Relaxed structures from a DFT study of interstitial Si at the C core of the Lomer edge dislocation in SiC (F-43m)

They can include metastable forms and reference structures, such as a clean host or a free molecule. Learned potentials proposed many of the starting structures, and made any amorphous part.

The defect in the dipole's cell (C280Si281, charge +2), relaxed in r2SCAN:
561
Lattice="15.3561 -15.482 -1.5404 15.3562 15.482 1.5401 0 0 12.3218" pbc="T T T"
Si 15.384 -13.791 -0.013
C 17.009 -12.712 -0.004
C 13.995 -12.603 -0.021
Si 15.751 -9.395 -0.006
Si 18.823 -9.448 -0.007
Si 12.734 -9.328 -0.002
Si 9.724 -9.222 0.001
C 20.418 -8.362 -0.011
C 14.27 -8.276 -0.002
C 17.308 -8.309 -0.005
C 8.183 -8.214 0
C 11.263 -8.224 0
Si 6.649 -5.173 -0.001
Si 9.718 -5.173 -0.001
Si 12.718 -5.084 -0.001
Si 15.702 -5.002 -0.002
Si 18.772 -4.97 -0.006
Si 21.897 -4.904 -0.001
Si 25.117 -4.848 0.026
C 8.184 -4.186 -0.001
C 5.182 -4.067 -0.001
C 11.185 -4.069 -0.001
C 14.143 -3.915 -0.001
C 17.18 -3.87 -0.001
C 20.282 -3.807 -0.004
C 26.758 -3.753 0.022
C 23.496 -3.651 0.033
Si 7.041 -1.045 -0.001
Si 9.334 -1.045 -0.001
Si 4.198 -0.679 -0.001
Si 12.181 -0.68 -0.001
Si 1.164 -0.577 -0.002
Si 15.219 -0.586 -0.002
Si 18.307 -0.519 -0.005
Si 28.797 -0.496 -0.006
Si 21.48 -0.371 -0.018
Si 25.636 -0.309 0.002
C 15.186 -14.869 1.54
Si 17.148 -11.622 1.539
Si 14.112 -11.536 1.539
C 18.77 -10.558 1.537
C 15.686 -10.479 1.539
C 12.681 -10.388 1.539
Si 8.182 -7.197 1.54
Si 11.261 -7.2 1.539
Si 14.27 -7.209 1.539
Si 17.299 -7.207 1.537
Si 20.392 -7.236 1.528
Si 23.524 -7.214 1.536
C 6.639 -6.19 1.539
C 9.726 -6.19 1.539
C 12.763 -6.132 1.539
C 15.764 -6.095 1.538
C 18.832 -6.093 1.535
C 21.931 -6.076 1.521
Si 8.187 -3.183 1.539
Si 5.262 -3.026 1.539
Si 11.112 -3.026 1.539
Si 14.007 -2.83 1.539
Si 17.026 -2.773 1.539
Si 20.095 -2.705 1.536
C 6.776 -2.053 1.54
C 9.599 -2.054 1.539
C 3.952 -1.759 1.54
C 12.425 -1.762 1.54
C 15.423 -1.673 1.54
C 18.475 -1.617 1.542
C 21.568 -1.505 1.535
Si 6.257 1.438 1.538
Si 10.131 1.436 1.539
Si 3.088 1.606 1.537
Si 13.307 1.599 1.538
Si 16.388 1.663 1.537
Si 19.405 1.756 1.533
Si 27.776 1.856 1.482
Si 24.845 2.042 1.514
Si 22.244 2.059 1.525
C 8.19 2.414 1.538
C 4.802 2.661 1.538
C 11.584 2.66 1.539
C 14.745 2.758 1.539
C 17.796 2.823 1.538
C 20.695 3.022 1.54
C 26.399 3.021 1.543
Si 6.619 5.947 1.536
Si 9.749 5.954 1.538
Si 12.897 6.046 1.539
Si 15.978 6.083 1.539
Si 18.991 6.15 1.54
Si 22 6.257 1.541
C 8.181 7.122 1.536
C 11.292 7.145 1.539
C 14.414 7.181 1.539
C 17.454 7.208 1.539
C 20.461 7.257 1.54
Si 19.003 10.4 1.539
Si 12.922 10.545 1.546
Si 16.013 10.489 1.539
C 14.534 11.628 1.542
C 17.578 11.571 1.54
Si 23.095 -2.686 1.614
Si 26.954 -2.641 1.569
C 28.634 -1.579 1.55
C 23.554 3.272 1.557
C 25.699 -1.238 1.67
Si 15.384 -13.791 3.092
C 17.009 -12.711 3.082
C 13.995 -12.602 3.1
Si 15.749 -9.395 3.083
Si 18.82 -9.449 3.081
Si 12.733 -9.329 3.081
Si 9.724 -9.222 3.079
C 20.414 -8.362 3.08
C 14.268 -8.277 3.08
C 17.305 -8.31 3.081
C 8.183 -8.214 3.079
C 11.262 -8.224 3.079
Si 6.649 -5.173 3.08
Si 9.716 -5.174 3.08
Si 12.713 -5.085 3.08
Si 15.691 -5.006 3.08
Si 18.748 -4.981 3.08
Si 21.837 -5.002 3.079
Si 25.09 -4.894 3.08
C 8.183 -4.186 3.08
C 5.183 -4.068 3.08
C 11.183 -4.069 3.08
C 14.136 -3.916 3.08
C 17.163 -3.873 3.08
C 23.36 -3.853 3.078
C 20.249 -3.825 3.08
C 26.756 -3.777 3.08
Si 24.268 -1.066 3.092
Si 7.047 -1.046 3.08
Si 9.336 -1.046 3.08
Si 4.217 -0.677 3.08
Si 12.177 -0.68 3.08
Si 1.216 -0.573 3.08
Si 15.207 -0.585 3.08
Si 18.274 -0.519 3.08
Si 28.949 -0.481 3.08
Si 21.38 -0.377 3.08
Si 26.238 -0.136 3.079
C 5.922 0.381 3.08
C 10.466 0.378 3.08
C 2.852 0.526 3.08
C 13.553 0.516 3.08
C 16.624 0.575 3.08
C 19.695 0.666 3.08
C 24.386 0.937 3.082
C 27.676 0.881 3.079
C 22.643 1.025 3.08
Si 8.189 3.582 3.079
Si 4.921 3.765 3.079
Si 11.459 3.765 3.079
Si 14.594 3.852 3.08
Si 17.644 3.914 3.08
Si 20.604 4.082 3.08
Si 26.484 4.09 3.08
Si 23.545 4.265 3.08
C 6.6 4.791 3.078
C 9.774 4.793 3.079
C 12.961 4.928 3.079
C 16.058 4.989 3.08
C 19.051 5.091 3.08
C 22.015 5.242 3.08
C 25.073 5.246 3.08
Si 11.294 8.286 3.08
Si 14.409 8.289 3.079
Si 17.447 8.277 3.079
Si 20.459 8.282 3.08
C 12.865 9.414 3.08
C 15.949 9.395 3.079
C 18.957 9.352 3.079
C 9.724 9.46 3.082
Si 14.704 12.725 3.08
Si 17.724 12.655 3.08
C 16.317 13.821 3.083
Si 23.091 -2.682 4.541
C 25.708 -1.233 4.492
C 15.11 -14.89 4.619
Si 17.142 -11.624 4.626
Si 14.109 -11.537 4.639
C 18.767 -10.559 4.624
C 15.683 -10.478 4.629
C 12.678 -10.386 4.621
Si 8.182 -7.198 4.62
Si 11.26 -7.201 4.621
Si 14.269 -7.208 4.622
Si 17.298 -7.206 4.624
Si 20.392 -7.235 4.631
Si 23.524 -7.214 4.623
C 6.639 -6.191 4.62
C 9.725 -6.191 4.62
C 12.762 -6.132 4.621
C 15.764 -6.095 4.621
C 18.831 -6.092 4.624
C 21.931 -6.076 4.637
Si 8.186 -3.183 4.621
Si 5.262 -3.026 4.621
Si 11.111 -3.026 4.621
Si 14.006 -2.83 4.62
Si 17.025 -2.772 4.62
Si 20.092 -2.705 4.624
Si 26.957 -2.64 4.592
C 6.776 -2.053 4.62
C 9.598 -2.054 4.621
C 3.953 -1.758 4.62
C 12.425 -1.762 4.62
C 15.422 -1.673 4.62
C 18.472 -1.617 4.618
C 28.636 -1.578 4.61
C 21.561 -1.505 4.626
Si 6.256 1.438 4.621
Si 10.13 1.436 4.621
Si 3.088 1.607 4.623
Si 13.307 1.599 4.621
Si 16.389 1.663 4.622
Si 19.405 1.756 4.627
Si 24.845 2.043 4.647
Si 22.245 2.059 4.635
C 8.189 2.413 4.621
C 4.801 2.661 4.621
C 11.583 2.659 4.62
C 14.745 2.758 4.621
C 17.796 2.823 4.621
C 20.695 3.022 4.62
C 26.399 3.022 4.617
C 23.554 3.273 4.604
Si 6.615 5.944 4.621
Si 9.748 5.951 4.62
Si 12.898 6.044 4.62
Si 15.979 6.082 4.62
Si 18.991 6.15 4.62
Si 22 6.257 4.618
C 8.176 7.118 4.62
C 11.291 7.141 4.62
C 14.414 7.179 4.62
C 17.454 7.208 4.62
C 20.461 7.257 4.619
Si 19.005 10.398 4.62
Si 12.925 10.53 4.62
Si 16.016 10.485 4.62
C 14.539 11.625 4.62
C 17.582 11.57 4.62
Si 27.776 1.856 4.677
Si 25.117 -4.846 6.132
C 26.759 -3.752 6.138
C 23.496 -3.648 6.123
Si 15.341 -13.809 6.165
C 16.985 -12.721 6.162
C 13.94 -12.642 6.166
Si 15.749 -9.394 6.167
Si 18.821 -9.448 6.167
Si 12.73 -9.327 6.163
Si 9.721 -9.225 6.16
C 20.417 -8.361 6.17
C 14.267 -8.275 6.162
C 17.307 -8.308 6.166
C 8.182 -8.215 6.159
C 11.26 -8.224 6.16
Si 6.649 -5.174 6.161
Si 9.717 -5.174 6.161
Si 12.717 -5.084 6.161
Si 15.701 -5.002 6.162
Si 18.772 -4.969 6.165
Si 21.897 -4.903 6.159
C 8.183 -4.186 6.161
C 5.182 -4.068 6.161
C 11.185 -4.069 6.161
C 14.142 -3.915 6.161
C 17.18 -3.87 6.161
C 20.281 -3.807 6.163
Si 7.041 -1.045 6.161
Si 9.334 -1.045 6.161
Si 4.198 -0.678 6.161
Si 12.181 -0.68 6.161
Si 1.165 -0.576 6.162
Si 15.219 -0.586 6.162
Si 18.306 -0.519 6.165
Si 28.799 -0.495 6.166
Si 21.478 -0.371 6.178
Si 25.64 -0.307 6.159
C 5.911 0.379 6.16
C 10.468 0.378 6.161
C 2.825 0.521 6.16
C 13.558 0.515 6.161
C 16.637 0.573 6.161
C 19.728 0.662 6.161
C 27.401 0.711 6.167
C 22.719 1.023 6.154
C 24.369 1.038 6.166
Si 8.188 3.582 6.162
Si 4.917 3.764 6.163
Si 11.459 3.765 6.161
Si 14.595 3.852 6.162
Si 17.643 3.913 6.162
Si 20.601 4.083 6.162
Si 26.48 4.091 6.165
Si 23.544 4.26 6.155
C 6.598 4.79 6.163
C 9.774 4.793 6.161
C 12.961 4.928 6.161
C 16.058 4.99 6.161
C 19.049 5.092 6.16
C 22.014 5.24 6.154
C 25.069 5.246 6.156
Si 11.293 8.286 6.16
Si 14.409 8.289 6.161
Si 17.447 8.277 6.161
Si 20.46 8.28 6.16
C 12.865 9.414 6.16
C 15.949 9.395 6.161
C 18.957 9.351 6.161
C 9.724 9.46 6.158
Si 14.706 12.725 6.16
Si 17.724 12.655 6.161
C 16.318 13.821 6.158
C 15.085 -14.901 7.701
Si 14.089 -11.555 7.701
Si 17.133 -11.629 7.702
C 18.763 -10.562 7.703
C 15.672 -10.487 7.702
C 12.676 -10.384 7.701
Si 8.182 -7.2 7.701
Si 11.261 -7.201 7.701
Si 14.273 -7.206 7.701
Si 17.31 -7.198 7.703
Si 20.417 -7.206 7.702
Si 23.54 -7.19 7.697
C 6.639 -6.191 7.701
C 9.725 -6.191 7.701
C 12.764 -6.131 7.701
C 15.771 -6.092 7.702
C 18.848 -6.081 7.704
C 21.974 -6.023 7.704
Si 8.185 -3.182 7.701
Si 5.255 -3.024 7.701
Si 11.115 -3.025 7.701
Si 14.021 -2.829 7.701
Si 17.065 -2.767 7.701
Si 20.215 -2.674 7.703
Si 26.854 -2.652 7.695
Si 23.521 -2.502 7.686
C 6.771 -2.053 7.701
C 9.599 -2.054 7.701
C 3.939 -1.76 7.7
C 12.432 -1.763 7.7
C 15.443 -1.675 7.7
C 18.53 -1.618 7.699
C 28.553 -1.6 7.696
C 21.736 -1.485 7.699
C 25.343 -1.465 7.671
Si 6.246 1.436 7.702
Si 10.132 1.436 7.701
Si 3.067 1.601 7.702
Si 13.311 1.598 7.702
Si 16.395 1.66 7.702
Si 19.415 1.752 7.704
Si 27.684 1.777 7.715
Si 22.249 2.061 7.701
Si 24.836 2.071 7.708
C 8.188 2.414 7.702
C 4.791 2.659 7.702
C 11.584 2.659 7.701
C 14.747 2.758 7.702
C 17.8 2.822 7.701
C 20.695 3.025 7.699
C 26.389 3.035 7.702
C 23.54 3.295 7.696
Si 6.618 5.947 7.704
Si 9.749 5.954 7.702
Si 12.897 6.046 7.701
Si 15.978 6.083 7.702
Si 18.99 6.15 7.701
Si 22 6.253 7.699
C 8.18 7.122 7.704
C 11.292 7.145 7.701
C 14.413 7.181 7.701
C 17.454 7.208 7.701
C 20.461 7.255 7.699
Si 19.004 10.399 7.701
Si 12.922 10.546 7.695
Si 16.013 10.489 7.701
C 14.534 11.628 7.698
C 17.579 11.571 7.701
Si 15.341 -13.81 9.236
C 16.985 -12.722 9.24
C 13.939 -12.642 9.236
Si 15.751 -9.393 9.236
Si 18.827 -9.442 9.239
Si 12.732 -9.327 9.24
Si 9.721 -9.225 9.242
C 14.27 -8.275 9.24
C 17.311 -8.306 9.238
C 20.429 -8.348 9.24
C 8.182 -8.215 9.243
C 11.261 -8.224 9.242
Si 6.648 -5.173 9.241
Si 9.718 -5.173 9.241
Si 12.721 -5.083 9.241
Si 15.711 -4.998 9.241
Si 18.796 -4.955 9.241
Si 21.951 -4.862 9.24
Si 25.121 -4.849 9.24
C 8.184 -4.185 9.241
C 5.18 -4.067 9.241
C 11.187 -4.069 9.241
C 14.149 -3.915 9.241
C 17.194 -3.867 9.241
C 20.315 -3.793 9.241
C 26.757 -3.77 9.241
C 23.537 -3.659 9.24
Si 7.038 -1.045 9.241
Si 9.334 -1.044 9.241
Si 4.189 -0.679 9.241
Si 12.184 -0.681 9.241
Si 1.145 -0.58 9.241
Si 15.227 -0.587 9.241
Si 18.326 -0.521 9.241
Si 28.759 -0.509 9.241
Si 21.52 -0.369 9.241
Si 25.558 -0.36 9.241
C 5.905 0.377 9.241
C 10.469 0.377 9.241
C 2.812 0.517 9.241
C 13.562 0.514 9.241
C 16.645 0.571 9.241
C 19.741 0.662 9.241
C 27.347 0.677 9.241
C 22.721 1.045 9.241
C 24.361 1.051 9.241
Si 8.188 3.583 9.242
Si 4.914 3.763 9.242
Si 11.459 3.766 9.242
Si 14.595 3.852 9.241
Si 17.644 3.913 9.241
Si 20.602 4.082 9.241
Si 26.478 4.092 9.241
Si 23.538 4.266 9.241
C 6.598 4.791 9.243
C 9.774 4.796 9.242
C 12.961 4.93 9.242
C 16.057 4.99 9.241
C 19.049 5.092 9.241
C 22.01 5.245 9.241
C 25.066 5.248 9.241
Si 11.292 8.301 9.236
Si 14.406 8.295 9.24
Si 17.446 8.278 9.241
Si 20.46 8.279 9.241
C 12.864 9.425 9.238
C 15.948 9.398 9.241
C 18.957 9.351 9.241
C 9.733 9.488 9.23
Si 14.657 12.728 9.24
Si 17.704 12.657 9.241
C 16.284 13.816 9.239
C 15.109 -14.891 10.782
Si 17.143 -11.624 10.774
Si 14.109 -11.537 10.762
C 18.768 -10.56 10.776
C 15.684 -10.478 10.772
C 12.679 -10.386 10.78
Si 8.182 -7.198 10.781
Si 11.262 -7.2 10.781
Si 14.274 -7.206 10.78
Si 17.31 -7.2 10.777
Si 20.417 -7.207 10.778
Si 23.54 -7.19 10.783
C 6.639 -6.19 10.781
C 9.727 -6.19 10.781
C 12.766 -6.131 10.781
C 15.772 -6.092 10.78
C 18.847 -6.083 10.777
C 21.974 -6.024 10.776
Si 8.185 -3.181 10.781
Si 5.255 -3.024 10.781
Si 11.115 -3.025 10.781
Si 14.021 -2.829 10.781
Si 17.065 -2.767 10.78
Si 20.215 -2.674 10.778
Si 26.854 -2.652 10.787
Si 23.521 -2.503 10.794
C 6.771 -2.053 10.781
C 9.599 -2.054 10.781
C 3.939 -1.76 10.781
C 12.433 -1.763 10.781
C 15.444 -1.675 10.781
C 18.53 -1.618 10.782
C 28.552 -1.6 10.786
C 21.736 -1.486 10.782
C 25.342 -1.466 10.81
Si 6.246 1.436 10.78
Si 10.132 1.436 10.781
Si 3.067 1.6 10.78
Si 13.311 1.598 10.78
Si 16.395 1.66 10.779
Si 19.415 1.752 10.778
Si 27.684 1.776 10.767
Si 22.249 2.061 10.78
Si 24.836 2.071 10.774
C 8.189 2.413 10.78
C 4.791 2.658 10.78
C 11.585 2.659 10.781
C 14.747 2.758 10.781
C 17.8 2.822 10.781
C 20.695 3.025 10.783
C 26.389 3.034 10.78
C 23.54 3.295 10.786
Si 6.623 5.954 10.78
Si 9.75 5.96 10.781
Si 12.895 6.051 10.781
Si 15.977 6.085 10.781
Si 18.99 6.15 10.781
Si 22 6.253 10.784
C 8.185 7.134 10.78
C 11.29 7.154 10.781
C 14.412 7.185 10.781
C 17.453 7.209 10.781
C 20.461 7.255 10.783
Si 19.001 10.401 10.781
Si 12.919 10.547 10.781
Si 16.008 10.492 10.781
C 14.527 11.628 10.781
C 17.575 11.572 10.781
C 5.911 0.379 12.321
C 10.468 0.377 12.321
C 2.824 0.52 12.322
C 13.558 0.515 12.321
C 16.637 0.573 12.321
C 19.728 0.661 12.321
C 27.399 0.71 12.316
C 22.718 1.024 12.327
C 24.368 1.038 12.317
Si 8.19 3.583 12.319
Si 4.919 3.764 12.318
Si 11.459 3.766 12.32
Si 14.594 3.853 12.32
Si 17.643 3.914 12.319
Si 20.601 4.083 12.32
Si 26.48 4.091 12.317
Si 23.545 4.26 12.327
C 6.601 4.792 12.318
C 9.775 4.796 12.319
C 12.961 4.93 12.32
C 16.057 4.991 12.32
C 19.049 5.092 12.322
C 22.015 5.24 12.328
C 25.069 5.246 12.326
Si 11.292 8.3 12.325
Si 14.406 8.295 12.322
Si 17.446 8.278 12.321
Si 20.459 8.281 12.321
C 12.864 9.425 12.325
C 15.947 9.398 12.321
C 18.956 9.352 12.321
C 9.733 9.487 12.331
Si 14.657 12.728 12.322
Si 17.704 12.657 12.321
C 16.284 13.815 12.323
